Relaxed structures from a DFT study of an N vacancy near the interface of Si3N4 on the polar faces of Al0.25Ga0.75N

They can include metastable forms and reference structures, such as a clean host or a free molecule. Learned potentials proposed many of the starting structures, and made any amorphous part.

A reaction's end (Al20Ga55H23N145Si50, charge +1), relaxed in HSE06:
293
Lattice="11.4786 0 0 -0.4415 11.4701 0 -0.3003 -0.2072 23.7841" pbc="T T T"
H 7.573 10.159 0.015
H 3.23 3.112 0.329
N 10.283 1.183 0.451
N 0.056 6.648 0.523
N 9.183 4.408 0.672
N 7.148 1.923 0.763
N 0.712 3.545 0.793
N 6.108 4.966 0.797
N 2.183 8.928 0.829
N 10.646 9.702 0.824
N 4.393 11.016 0.777
N 3.128 5.866 0.914
N 8.352 7.36 0.927
N 5.309 8 0.921
N 1.781 0.471 0.957
N 7.573 10.37 1.002
Ga 8.868 2.477 1.245
Al 0.482 1.685 1.337
H 4.523 2.187 1.265
Ga 10.181 7.88 1.338
Al 9.328 10.97 1.339
Ga 6.643 0.223 1.381
Ga 2.426 4.255 1.405
Ga 10.933 4.908 1.387
Ga 1.8 7.103 1.359
Al 0.918 10.227 1.417
Ga 3.517 0.774 1.516
Ga 5.928 3.125 1.476
Ga 7.865 5.571 1.458
Al 4.802 6.241 1.469
Ga 3.973 9.28 1.499
Ga 7.04 8.608 1.567
N 9.289 10.936 3.246
N 6.593 0.185 3.342
N 0.417 1.746 3.254
N 8.859 2.508 3.254
N 2.631 4.032 3.315
N 11.01 4.846 3.297
N 10.149 7.845 3.292
N 0.919 10.083 3.318
N 3.556 0.93 3.428
N 5.756 3.306 3.394
N 7.875 5.543 3.375
N 4.867 6.307 3.376
N 1.776 7.109 3.353
N 3.951 9.303 3.42
N 6.994 8.599 3.466
Ga 1.736 0.443 3.939
Al 3.085 5.824 3.916
Ga 10.605 9.646 3.939
Ga 10.16 1.237 3.952
Ga 7.078 1.975 3.958
Ga 3.973 2.745 3.972
Ga 0.847 3.508 3.952
Ga 9.251 4.279 3.962
Al 6.145 5.051 3.997
Ga 0.009 6.607 3.993
Ga 8.383 7.337 3.992
Al 5.262 8.061 4.027
Al 2.188 8.851 3.999
Ga 7.513 10.42 3.977
Ga 4.425 11.116 4.053
N 3.032 5.827 5.832
N 1.736 0.454 5.898
N 10.144 1.22 5.898
N 7.035 1.939 5.913
N 3.935 2.749 5.91
N 0.82 3.538 5.899
N 9.293 4.29 5.904
N 6.148 5.036 5.871
N 0.008 6.552 5.936
N 8.378 7.351 5.921
N 5.23 8.115 5.899
N 2.204 8.843 5.895
N 10.582 9.644 5.884
N 7.467 10.444 5.924
N 4.419 11.116 5.992
Ga 8.808 2.489 6.527
Ga 5.71 3.247 6.536
Ga 2.609 4.04 6.527
Al 11.024 4.794 6.523
Ga 7.915 5.55 6.51
Ga 4.808 6.308 6.524
Al 1.759 7.084 6.493
Ga 10.154 7.867 6.542
Ga 7.015 8.633 6.514
Al 3.933 9.352 6.532
Al 6.594 0.197 6.551
Ga 3.498 0.959 6.562
Ga 0.428 1.732 6.566
Ga 0.873 10.137 6.56
Ga 9.255 10.908 6.552
N 6.569 0.205 8.446
N 11.024 4.78 8.415
N 7.857 5.544 8.439
N 1.756 7.085 8.38
N 3.95 9.319 8.417
N 3.456 0.994 8.521
N 0.448 1.694 8.529
N 8.789 2.492 8.461
N 5.66 3.272 8.489
N 2.641 3.998 8.48
N 4.851 6.304 8.476
N 10.136 7.902 8.478
N 6.973 8.617 8.453
N 0.877 10.183 8.525
N 9.243 10.905 8.498
Ga 9.231 4.301 9.034
Ga -0.01 6.593 9.031
Ga 8.342 7.352 9.023
Al 5.248 8.079 9.035
Ga 10.118 1.225 9.117
Ga 7.009 1.989 9.099
Al 3.926 2.75 9.109
Ga 0.872 3.508 9.139
Al 6.133 5.022 9.054
Ga 3.047 5.805 9.098
Ga 2.182 8.846 9.117
Ga 7.458 10.397 9.095
Ga 4.339 11.123 9.069
Al 1.749 0.447 9.171
Ga 10.589 9.685 9.2
N 6.144 4.991 10.945
N 8.358 7.375 10.928
N 5.224 8.074 10.92
N 3.92 2.759 11.008
N 9.214 4.304 10.954
N 2.978 5.832 11.042
N -0.003 6.633 10.953
N 4.281 11.037 11.006
N 1.708 0.446 11.092
N 10.088 1.286 11.057
N 7.054 1.972 11.066
N 0.837 3.49 11.13
N 2.192 8.797 11.081
N 7.448 10.401 11.054
N 10.575 9.747 11.214
Ga 10.983 4.857 11.533
Ga 6.481 0.157 11.595
Al 8.803 2.57 11.577
Ga 5.687 3.223 11.637
Ga 7.877 5.612 11.578
Ga 4.798 6.259 11.562
Ga 10.111 7.893 11.608
Ga 6.994 8.586 11.569
Al 3.939 9.255 11.605
Ga 3.496 0.959 11.707
Al 0.373 1.7 11.652
Al 1.681 7.063 11.683
Ga 2.617 4.05 11.791
Ga 9.146 11.018 11.762
Ga 0.958 10.111 11.87
H 0.26 1.502 13.231
H 3.738 1.123 13.294
N 6.095 0.008 13.424
N 8.942 2.937 13.381
N 10.795 5.192 13.457
N 8.075 5.761 13.49
N 5.008 6.089 13.46
N 9.982 7.807 13.499
N 6.968 8.267 13.454
N 1.383 7.154 13.553
N 4.049 8.678 13.557
N 5.566 3.133 13.741
N 2.94 4.274 13.673
N 9.015 -0.003 13.811
N 1.573 9.835 13.82
H -0.021 4.53 13.884
Si 9.147 4.558 13.924
H 4.26 9.61 13.946
H 6.534 3.387 13.966
Si 8.385 7.402 14.004
Si 5.477 7.602 14.042
Si -0.225 6.834 14.117
Si 4.541 4.645 14.226
H 0.444 2.65 14.312
Si 2.373 8.345 14.316
Si 5.6 1.341 14.444
H 9.314 10.979 14.365
Si 6.95 11.185 14.492
Si 8.831 1.719 14.564
N 0.545 3.386 15.021
Si 2.163 3.902 15.138
Si 0.893 10.606 15.114
N 7.253 1.381 15.151
N 1.524 0.806 15.404
N 10.667 10.654 15.523
N 9.183 4.309 15.59
N 3.356 2.744 15.725
N 8.442 7.85 15.71
N 4.649 0.469 15.766
N 10.088 1.835 15.764
N 5.665 7.647 15.755
N 6.571 10.173 15.791
N -0.405 6.782 15.87
Si 10.598 3.457 16.022
N 4.685 4.835 15.962
N 2.789 8.046 16.011
Si -0.107 0.809 16.132
Si 3.025 1.18 16.157
H 9.018 5.101 16.194
N 1.928 5.239 16.285
Si 7.011 8.579 16.286
Si 9.781 7.577 16.741
Si 4.526 3.341 16.849
Si 4.352 7.927 16.75
N 1.264 10.022 16.754
Si 5.244 10.859 16.766
H 6.39 2.032 16.906
Si 0.462 5.744 17.011
Si 3.426 5.385 17.076
Si -0.388 10.197 17.143
Si 2.487 9.157 17.443
N 4.22 9.576 17.39
N 11.025 4.222 17.465
N 5.688 2.357 17.576
H 6.755 6.062 17.697
N 2.643 1.347 17.822
N 10.273 8.913 17.781
N -0.175 0.314 17.854
N 9.354 6.436 17.938
N 6.814 0.112 18.028
N 4.03 6.705 17.963
N 7.04 8.755 18.006
N 3.505 3.993 18.089
H 2.111 0.596 18.232
H 8.711 2.152 18.396
N 0.555 6.74 18.449
Si 7.882 6.007 18.642
Si 7.328 10.345 18.716
Si 2.641 2.739 18.812
N 9.575 2.21 18.928
Si 10.002 3.894 18.886
Si 5.911 1.28 18.997
Si 10.288 0.685 19.226
N 8.296 4.44 19.193
Si 10.512 6.517 19.223
N 2.072 8.844 19.183
N 8.927 10.664 19.331
Si 10.065 9.297 19.473
Si 6.448 8.128 19.571
N 1.195 3.04 19.739
Si 4.223 6.298 19.684
N 4.944 0.01 19.831
Si 1.556 7.268 19.782
N 10.856 4.981 19.931
N 5.369 4.931 20.065
N 2.512 5.86 20.117
N 7.448 6.866 20.104
N 4.843 7.944 20.136
N 3.629 2.365 20.169
N 6.311 2.512 20.209
N 9.847 7.781 20.168
N 6.587 9.766 20.159
N 2.078 0.321 20.332
Si 7.046 4.08 20.289
Si 1.054 4.661 20.428
N -0.075 9.887 20.434
Si 1.664 10.069 20.401
Si 4.838 3.39 20.628
Si 4.745 9.776 20.64
Si 3.7 0.733 20.697
Si 1.023 1.601 20.799
N 10.905 0.935 20.934
H -0.435 10.708 20.931
Si 8.642 7.386 21.317
H 0.11 8.235 21.343
N 0.658 7.376 21.396
N 3.104 9.949 21.496
Si 7.207 10.11 21.757
N 8.339 0.279 22.037
N 7.306 4.32 22.036
N 0.724 4.831 22.156
N 9.506 6.041 22.22
N 8.139 8.754 22.174
N 5.489 10.19 22.235
Si 9.783 1.242 22.342
N 1.511 2.289 22.294
N 4.478 3.649 22.309
H 7.561 0.81 22.445
N 3.938 0.958 22.417
N 10.042 3.028 22.359
H 5.436 6.131 22.469
Si -0.199 6.252 22.479
Si 3.228 2.488 22.681
Si 8.918 4.411 22.677
Si 0.269 3.356 22.843
Si 5.744 4.732 22.822
Si 4.022 10.845 22.812
H 1.951 8.705 23.593
H 10.299 9.486 23.587
H 7.987 7.307 23.702
H 5.041 7.846 23.686

A reaction's end (Al20Ga55H23N145Si50, charge +1), relaxed in HSE06 under constraints:
293
Lattice="11.4786 0 0 -0.4415 11.4701 0 -0.3003 -0.2072 23.7841" pbc="T T T"
H 7.46 10.231 0.013
N 10.261 1.179 0.441
N 0.054 6.639 0.521
N 9.195 4.42 0.672
N 7.151 1.949 0.764
N 0.71 3.524 0.787
N 6.15 5.039 0.778
N 2.164 8.891 0.828
N 10.594 9.675 0.807
N 4.36 11.022 0.787
N 1.668 0.385 0.895
N 3.144 5.818 0.932
N 8.351 7.402 0.913
N 5.306 8.012 0.909
N 7.534 10.401 1.004
H 4.32 2.354 1.101
Ga 8.907 2.476 1.227
Ga 2.612 4.055 1.225
Al 0.457 1.679 1.316
Ga 1.81 7.036 1.348
Ga 10.181 7.86 1.337
Al 9.304 10.965 1.323
Ga 6.622 0.249 1.404
H 4.895 1.884 1.408
Ga 10.977 4.893 1.383
Ga 7.913 5.628 1.445
Al 0.851 10.149 1.403
Ga 3.353 0.58 1.519
Ga 6.173 3.297 1.526
Al 4.8 6.255 1.46
Ga 3.954 9.255 1.488
Ga 7.028 8.629 1.56
N 0.412 1.735 3.235
N 8.854 2.509 3.243
N 9.276 10.933 3.234
N 2.646 4.009 3.254
N 11.012 4.84 3.293
N 1.771 7.097 3.342
N 10.144 7.838 3.29
N 0.904 10.07 3.308
N 6.579 0.198 3.351
N 3.533 0.927 3.376
N 5.759 3.319 3.378
N 7.876 5.548 3.363
N 4.872 6.315 3.367
N 3.939 9.304 3.409
N 6.986 8.606 3.46
Ga 1.707 0.433 3.944
Ga 10.157 1.235 3.942
Ga 3.95 2.752 3.946
Ga 0.872 3.509 3.906
Al 3.078 5.795 3.86
Ga 10.589 9.638 3.936
Ga 7.081 1.976 3.97
Ga 9.257 4.282 3.952
Al 6.144 5.075 4.001
Ga 0.009 6.598 3.986
Ga 8.377 7.343 3.991
Al 5.254 8.064 4.022
Al 2.177 8.835 3.988
Ga 7.505 10.423 3.976
Ga 4.409 11.115 4.042
N 3.03 5.819 5.801
N 1.731 0.45 5.89
N 10.139 1.22 5.887
N 7.032 1.943 5.912
N 3.937 2.74 5.884
N 0.821 3.534 5.871
N 9.289 4.291 5.895
N 6.146 5.037 5.867
N 0.003 6.55 5.929
N 8.371 7.353 5.917
N 5.224 8.117 5.892
N 2.198 8.839 5.884
N 10.573 9.643 5.878
N 7.459 10.447 5.919
N 4.409 11.118 5.977
Al 6.586 0.198 6.546
Ga 8.808 2.491 6.523
Ga 5.703 3.249 6.531
Ga 2.606 4.038 6.505
Al 11.026 4.789 6.508
Ga 7.914 5.551 6.508
Ga 4.795 6.307 6.511
Al 1.758 7.075 6.476
Ga 10.15 7.864 6.538
Ga 7.007 8.634 6.512
Al 3.925 9.351 6.524
Ga 9.249 10.909 6.549
Ga 3.493 0.959 6.557
Ga 0.423 1.738 6.553
Ga 0.867 10.131 6.554
N 6.561 0.207 8.438
N 11.021 4.779 8.402
N 7.853 5.545 8.434
N 1.753 7.083 8.366
N 6.968 8.619 8.448
N 3.944 9.322 8.408
N 3.45 0.996 8.512
N 0.443 1.695 8.516
N 8.784 2.493 8.455
N 5.654 3.274 8.48
N 2.638 3.997 8.462
N 4.846 6.306 8.465
N 10.132 7.902 8.472
N 0.871 10.182 8.516
N 9.236 10.906 8.493
Ga 9.228 4.303 9.029
Al 6.128 5.025 9.049
Ga -0.012 6.592 9.022
Ga 8.337 7.353 9.019
Al 5.242 8.08 9.029
Ga 10.114 1.227 9.112
Ga 7.004 1.991 9.095
Al 3.921 2.751 9.103
Ga 0.869 3.509 9.128
Ga 3.042 5.804 9.089
Ga 2.176 8.844 9.109
Ga 7.451 10.4 9.093
Ga 4.332 11.124 9.067
Al 1.742 0.447 9.162
Ga 10.583 9.685 9.196
N 9.21 4.308 10.948
N 6.138 4.994 10.94
N -0.008 6.635 10.944
N 8.352 7.379 10.923
N 5.218 8.077 10.913
N 3.915 2.761 11
N 2.974 5.834 11.033
N 4.276 11.04 11.002
N 1.7 0.447 11.081
N 10.083 1.289 11.052
N 7.048 1.976 11.061
N 0.833 3.492 11.12
N 2.186 8.799 11.074
N 7.441 10.406 11.051
N 10.569 9.749 11.209
Ga 10.98 4.86 11.528
Ga 6.475 0.163 11.597
Al 0.369 1.703 11.645
Al 8.798 2.574 11.574
Ga 5.68 3.226 11.634
Ga 7.871 5.615 11.576
Ga 4.792 6.263 11.559
Ga 10.106 7.894 11.605
Ga 6.988 8.589 11.566
Al 3.933 9.257 11.601
Ga 3.486 0.962 11.704
Al 1.676 7.065 11.678
Ga 2.613 4.052 11.786
Ga 9.14 11.022 11.76
Ga 0.952 10.113 11.865
H 0.257 1.508 13.223
H 3.706 1.121 13.286
N 6.09 0.026 13.428
N 8.937 2.944 13.377
N 10.791 5.198 13.452
N 8.07 5.767 13.488
N 5.004 6.098 13.457
N 1.378 7.159 13.549
N 9.976 7.813 13.495
N 6.962 8.274 13.452
N 4.044 8.685 13.553
N 5.563 3.141 13.738
N 2.937 4.282 13.665
N 9.01 0.005 13.809
N 1.566 9.838 13.815
H -0.025 4.536 13.881
Si 9.144 4.565 13.922
H 4.253 9.617 13.943
H 6.531 3.398 13.96
Si 8.378 7.409 14.004
Si 5.472 7.611 14.042
Si -0.23 6.841 14.115
Si 4.537 4.653 14.224
H 0.443 2.656 14.311
Si 2.369 8.35 14.315
H 9.309 10.988 14.364
Si 5.604 1.357 14.456
Si 6.947 11.197 14.496
Si 8.83 1.729 14.564
N 0.542 3.395 15.016
Si 2.16 3.914 15.133
Si 0.888 10.611 15.109
N 7.254 1.393 15.157
N 1.52 0.812 15.391
N 10.662 10.661 15.519
N 9.183 4.316 15.588
N 3.353 2.756 15.721
N 8.435 7.86 15.71
N 4.647 0.487 15.769
N 10.089 1.844 15.761
N 5.659 7.663 15.755
N 6.569 10.19 15.8
N -0.413 6.792 15.867
Si 10.598 3.465 16.022
N 4.681 4.847 15.958
N 2.787 8.055 16.01
Si -0.109 0.816 16.128
Si 3.016 1.193 16.152
H 9.015 5.107 16.193
N 1.922 5.258 16.27
Si 7.005 8.594 16.291
Si 9.775 7.585 16.741
Si 4.348 7.941 16.754
N 1.257 10.027 16.75
Si 5.238 10.877 16.776
H 6.382 2.053 16.946
Si 4.515 3.357 16.854
Si 0.459 5.756 17.008
Si 3.417 5.404 17.068
Si -0.395 10.204 17.139
Si 2.481 9.169 17.447
N 4.212 9.59 17.39
N 11.027 4.229 17.465
N 5.666 2.374 17.602
H 6.753 6.067 17.7
N -0.178 0.32 17.849
N 2.61 1.363 17.807
N 10.266 8.921 17.779
N 9.352 6.442 17.939
N 6.785 0.127 18.049
N 4.028 6.716 17.965
N 7.03 8.769 18.01
N 3.484 4.018 18.079
H 2.08 0.613 18.223
H 8.697 2.161 18.435
N 0.555 6.754 18.446
Si 7.879 6.013 18.646
Si 7.314 10.362 18.725
Si 2.647 2.748 18.806
N 9.581 2.22 18.932
Si 10.001 3.904 18.887
Si 5.871 1.295 19.031
Si 10.294 0.694 19.228
N 8.292 4.446 19.197
Si 10.514 6.526 19.222
N 2.072 8.858 19.19
N 8.921 10.677 19.331
Si 10.062 9.309 19.471
Si 6.439 8.136 19.574
Si 4.217 6.297 19.689
N 1.223 3.047 19.769
Si 1.554 7.28 19.784
N 4.93 0.005 19.878
N 10.863 4.989 19.928
N 3.701 2.349 20.084
N 5.359 4.924 20.092
N 2.507 5.871 20.124
N 7.444 6.875 20.103
N 4.837 7.947 20.145
N 6.331 2.507 20.249
N 9.846 7.791 20.166
N 6.578 9.771 20.168
Si 7.042 4.079 20.294
N 2.085 0.334 20.356
Si 1.062 4.668 20.437
N -0.075 9.901 20.429
Si 1.668 10.083 20.415
Si 3.696 0.774 20.733
Si 4.837 3.377 20.674
Si 4.734 9.78 20.659
Si 1.041 1.613 20.831
N 10.913 0.946 20.939
H -0.436 10.718 20.931
Si 8.64 7.394 21.313
H 0.105 8.242 21.346
N 0.653 7.383 21.397
N 3.094 9.939 21.527
Si 7.204 10.113 21.759
N 8.332 0.286 22.018
N 7.302 4.345 22.039
N 0.715 4.832 22.16
N 9.503 6.051 22.219
N 8.139 8.759 22.176
H 7.537 0.845 22.341
Si 9.775 1.251 22.323
N 1.517 2.29 22.333
N 4.47 3.639 22.349
N 5.486 10.197 22.258
N 10.025 3.033 22.352
N 3.922 0.988 22.458
H 5.407 6.158 22.459
Si -0.203 6.254 22.475
Si 8.915 4.423 22.675
Si 0.26 3.355 22.849
Si 5.732 4.76 22.797
Si 4.008 10.862 22.812
Si 3.202 2.517 22.927
H 1.933 8.674 23.591
H 10.239 9.451 23.57
H 7.99 7.367 23.688
H 5.038 7.857 23.674

A reaction's end (Al20Ga55H23N145Si50, charge +1), relaxed in HSE06:
293
Lattice="11.4786 0 0 -0.4415 11.4701 0 -0.3003 -0.2072 23.7841" pbc="T T T"
H 7.316 10.402 0.01
H 3.44 2.258 0.414
N 10.19 1.224 0.472
N 0.046 6.647 0.523
N 9.193 4.427 0.679
N 4.311 11.076 0.735
N 6.953 2.05 0.825
N 0.819 3.538 0.817
N 6.152 5.112 0.78
N 2.124 8.948 0.833
N 10.548 9.702 0.818
N 1.592 0.413 0.91
N 3.121 5.909 0.91
N 8.328 7.431 0.913
N 5.269 8.08 0.907
N 7.465 10.48 1.003
Ga 8.748 2.524 1.248
Ga 10.153 7.882 1.336
Al 9.251 11 1.327
Ga 6.533 0.327 1.429
Ga 3.318 0.712 1.411
Al 0.404 1.706 1.354
H 4.17 3.5 1.418
Ga 10.973 4.892 1.384
Ga 7.889 5.641 1.444
Ga 1.779 7.111 1.364
Al 0.806 10.191 1.418
Ga 5.823 3.351 1.541
Ga 2.566 4.271 1.511
Al 4.794 6.317 1.458
Ga 7.006 8.681 1.539
Ga 3.914 9.326 1.494
N 9.241 10.964 3.238
N 3.515 1.015 3.304
N 0.377 1.787 3.262
N 8.813 2.541 3.253
N 10.984 4.871 3.296
N 10.126 7.872 3.292
N 0.876 10.114 3.321
N 6.541 0.242 3.37
N 2.581 4.108 3.422
N 7.854 5.59 3.368
N 4.841 6.361 3.377
N 1.749 7.147 3.361
N 6.964 8.648 3.446
N 3.909 9.359 3.412
N 5.734 3.37 3.463
Ga 1.697 0.485 3.919
Ga 10.116 1.267 3.947
Ga 10.56 9.676 3.94
Ga 7.041 2.03 3.976
Ga 3.936 2.81 3.98
Ga 0.808 3.548 3.977
Ga 9.22 4.317 3.954
Al 6.126 5.119 4.019
Al 3.061 5.883 3.955
Ga -0.017 6.634 3.995
Ga 8.353 7.382 3.985
Al 5.234 8.117 4.019
Al 2.149 8.888 4
Ga 7.466 10.463 3.977
Ga 4.364 11.182 4.029
N 1.717 0.489 5.878
N 10.116 1.25 5.893
N 7.011 1.976 5.927
N 3.909 2.775 5.915
N 0.789 3.567 5.92
N 9.268 4.323 5.9
N 6.126 5.086 5.889
N 3.014 5.874 5.862
N -0.016 6.581 5.939
N 8.352 7.39 5.916
N 5.205 8.16 5.892
N 2.176 8.877 5.895
N 10.552 9.677 5.883
N 7.435 10.48 5.922
N 4.377 11.161 5.971
Al 6.561 0.232 6.544
Ga 8.785 2.522 6.528
Ga 5.685 3.287 6.536
Ga 2.584 4.075 6.529
Al 10.997 4.825 6.53
Ga 7.898 5.587 6.514
Ga 4.788 6.356 6.537
Al 1.732 7.121 6.502
Ga 10.129 7.899 6.541
Ga 6.99 8.669 6.514
Al 3.906 9.392 6.525
Ga 9.224 10.939 6.55
Ga 3.469 0.994 6.571
Ga 0.401 1.76 6.563
Ga 0.847 10.172 6.552
N 6.545 0.227 8.44
N 11.004 4.805 8.421
N 7.843 5.569 8.442
N 1.735 7.113 8.386
N 3.932 9.347 8.411
N 3.434 1.018 8.524
N 0.43 1.714 8.526
N 8.771 2.516 8.462
N 5.641 3.299 8.489
N 2.623 4.023 8.482
N 4.835 6.334 8.485
N 10.117 7.927 8.477
N 6.955 8.641 8.452
N 0.858 10.209 8.519
N 9.222 10.928 8.496
Ga 9.212 4.324 9.038
Ga -0.03 6.617 9.033
Ga 8.325 7.376 9.025
Al 5.231 8.108 9.038
Ga 10.1 1.247 9.115
Ga 6.99 2.012 9.094
Al 3.909 2.774 9.109
Ga 0.854 3.529 9.136
Al 6.117 5.048 9.054
Ga 3.029 5.83 9.098
Ga 2.164 8.874 9.115
Ga 7.437 10.421 9.092
Ga 4.319 11.148 9.071
Al 1.729 0.469 9.173
Ga 10.57 9.708 9.197
N 6.134 5.006 10.944
N 8.348 7.389 10.929
N 5.214 8.092 10.922
N 3.909 2.773 11.005
N 9.202 4.316 10.956
N 2.967 5.847 11.041
N -0.015 6.646 10.952
N 4.268 11.053 11.006
N 1.696 0.459 11.093
N 10.076 1.298 11.054
N 7.042 1.984 11.061
N 0.825 3.501 11.127
N 2.182 8.812 11.079
N 7.437 10.415 11.05
N 10.564 9.761 11.213
Ga 10.973 4.869 11.529
Ga 6.471 0.171 11.592
Al 8.791 2.58 11.575
Ga 5.677 3.235 11.632
Ga 7.866 5.623 11.58
Ga 4.787 6.273 11.558
Ga 10.103 7.906 11.608
Ga 6.986 8.6 11.571
Al 3.93 9.27 11.61
Ga 3.484 0.975 11.707
Al 0.36 1.713 11.65
Al 1.671 7.076 11.678
Ga 2.607 4.063 11.786
Ga 9.136 11.031 11.76
Ga 0.949 10.123 11.869
H 0.245 1.502 13.228
H 3.734 1.129 13.294
N 6.092 0.007 13.421
N 8.939 2.934 13.381
N 10.794 5.189 13.454
N 8.074 5.758 13.492
N 5.004 6.089 13.454
N 1.383 7.15 13.549
N 9.985 7.805 13.498
N 6.97 8.265 13.454
N 4.05 8.677 13.558
N 5.57 3.13 13.733
N 2.945 4.266 13.665
N 9.014 -0.006 13.806
N 1.576 9.829 13.815
H -0.021 4.525 13.877
Si 9.147 4.554 13.924
H 6.539 3.382 13.955
Si 8.388 7.398 14.002
Si 5.479 7.599 14.039
H 4.259 9.607 13.953
Si -0.223 6.828 14.114
Si 4.546 4.639 14.217
H 0.444 2.637 14.302
Si 2.376 8.337 14.313
Si 5.599 1.338 14.444
H 9.312 10.973 14.358
Si 6.949 11.179 14.486
Si 8.832 1.714 14.563
N 0.548 3.374 15.009
N 7.253 1.375 15.149
Si 2.168 3.887 15.127
Si 0.894 10.596 15.109
N 1.522 0.796 15.395
N 10.668 10.639 15.523
N 9.192 4.3 15.59
N 3.367 2.729 15.713
N 8.451 7.836 15.708
N 4.654 0.458 15.768
N 10.09 1.822 15.764
N 5.674 7.632 15.751
N 6.575 10.159 15.781
N -0.401 6.766 15.866
Si 10.605 3.443 16.016
N 4.695 4.821 15.951
N 2.796 8.026 16.007
Si -0.107 0.794 16.133
Si 3.025 1.168 16.148
H 9.032 5.09 16.199
N 1.933 5.226 16.267
Si 7.02 8.567 16.277
Si 9.787 7.557 16.741
Si 4.362 7.908 16.746
N 1.271 10.007 16.745
Si 4.534 3.329 16.843
Si 5.255 10.844 16.764
H 6.402 2.028 16.909
Si 0.47 5.724 17.002
Si 3.43 5.373 17.057
Si -0.381 10.178 17.14
Si 2.495 9.141 17.432
N 4.231 9.556 17.376
N 11.039 4.195 17.464
N 5.696 2.344 17.58
H 6.767 6.027 17.702
N 2.619 1.342 17.805
N 10.286 8.89 17.779
N -0.165 0.292 17.855
N 9.367 6.407 17.933
N 6.852 0.098 18.015
N 4.042 6.68 17.955
N 7.062 8.736 17.995
N 3.505 3.988 18.071
H 2.048 0.608 18.196
H 8.745 2.116 18.402
N 0.569 6.713 18.441
Si 7.899 5.968 18.643
Si 7.352 10.325 18.712
Si 2.651 2.732 18.795
N 9.6 2.182 18.948
Si 10.022 3.865 18.891
Si 5.93 1.251 18.987
Si 10.316 0.659 19.245
N 8.31 4.402 19.196
Si 10.53 6.488 19.217
N 2.082 8.816 19.165
N 8.95 10.64 19.339
Si 10.084 9.271 19.473
Si 6.477 8.095 19.554
Si 4.237 6.252 19.674
N 4.96 -0.071 19.758
N 1.23 3.016 19.765
Si 1.573 7.241 19.772
N 10.878 4.954 19.93
N 3.691 2.322 20.091
N 5.373 4.871 20.087
N 2.528 5.834 20.113
N 7.468 6.832 20.1
N 4.871 7.9 20.113
N 6.343 2.457 20.236
N 9.866 7.752 20.158
N 6.612 9.729 20.151
N 2.096 0.282 20.314
Si 7.062 4.036 20.297
Si 1.077 4.639 20.436
N -0.059 9.858 20.437
Si 1.682 10.027 20.395
Si 3.732 0.693 20.585
Si 4.761 9.707 20.615
Si 4.859 3.329 20.671
Si 1.065 1.572 20.821
H -0.414 10.675 20.944
N 10.936 0.918 20.961
Si 8.666 7.354 21.309
H 0.125 8.208 21.332
N 0.673 7.35 21.385
N 3.116 9.851 21.48
Si 7.238 10.063 21.748
N 8.349 0.255 22.016
N 7.322 4.299 22.043
N 0.754 4.816 22.161
N 9.527 6.02 22.213
N 8.176 8.722 22.168
N 5.508 10.115 22.227
H 7.532 0.821 22.264
N 4.043 0.866 22.261
N 1.585 2.257 22.317
Si 9.786 1.244 22.356
N 10.09 3.024 22.384
N 4.48 3.568 22.372
H 5.384 6.089 22.39
Si -0.18 6.232 22.477
Si 3.312 2.3 22.719
Si 8.941 4.402 22.683
Si 5.746 4.727 22.82
Si 4.032 10.777 22.757
Si 0.346 3.34 22.868
H 1.89 8.721 23.597
H 10.2 9.476 23.58
H 7.976 7.394 23.687
H 4.997 7.919 23.671
